First-principles data

| Crystal | Case | Functional | Remark | C_Q(¹⁷O) [MHz] | Electric-field-gradient (EFG) asymmetry η |
|---|---|---|---|---|---|
| amorphous form of InGaZnO4 | O atom (bonded to 2 In and 1 Ga; 3.23 Å from the defect) at an O vacancy holding two H (charge +2; as one H on metal and a hydroxyl; the missing O was bonded to 2 In and 1 Zn; nearest metals In at 2.0 Å, In at 2.3 Å, Zn at 2.7 Å, Ga at 3.4 Å and Ga at 3.6 Å) | r²SCAN | such values missed their lab check; a learned potential made the glass; the structure isn't a minimum in HSE06 | 3.74 | 0.54 |